First-principles data

gas-phase dissociative electron attachment e⁻ + Si(OMe)3(OAc) → Si(OMe)2(OAc)⁻ (rearranged) + OCH3
functional: B2GP-PLYP-D3(BJ)//ωB97X-D3(BJ)
remark: not checked against measurements
thermochemical threshold energy at 0 K: 3.51 eV

gas-phase EI fragmentation pathway MnBr(CO) + e⁻ → Mn(CO) + Br⁺ + 2e⁻
functional: CCSD(T)//ωB97X-D3(BJ)
remark: not checked against measurements; spin-contaminated; a ligand is only loosely held, with no true bond
thermochemical threshold energy at 0 K: 14.92 eV

gas-phase reaction e + La(NH2)2 → NH2⁺ + La(NH2) + 2e
functional: ωB97M-V//ωB97X-D3(BJ)
remark: not checked against measurements
thermochemical threshold energy at 0 K: 14.90 eV

dissociative electron ionisation of an isolated Si2H6 molecule into Si2H5⁺, atomic hydrogen and 2 outgoing electrons
functional: r²SCAN-D4//ωB97X-D3(BJ)
remark: not checked against measurements
thermochemical threshold energy at 0 K: 11.43 eV

gas-phase dissociative electron attachment e⁻ + SiMe3F → SiMe3⁻ + F
functional: CCSD(T)//ωB97X-D3(BJ)
remark: not checked against measurements
thermochemical threshold energy at 0 K: 5.98 eV

the gas-phase dissociative electron attachment e⁻ + SiH3CH2SiH2Me → SiH3CH2SiHCH3⁻ + H, parent molecule: 1,3-disilabutane
functional: r²SCAN-D4//ωB97X-D3(BJ)
remark: not checked against measurements
thermochemical threshold energy at 0 K: 2.65 eV

gas-phase dissociative electron attachment e⁻ + TaCl5(NMe3) → TaCl4(NMe3) + Cl⁻
functional: PBE0-D3(BJ)//ωB97X-D3(BJ)
remark: not checked against measurements
thermochemical threshold energy at 0 K: -0.03 eV

the gas-phase dissociative ionization e⁻ + Zr(OH)4 → Zr(OH)3 + OH⁺ + 2 e⁻
functional: r²SCAN-D4//ωB97X-D3(BJ)
remark: not checked against measurements
thermochemical threshold energy at 0 K: 18.23 eV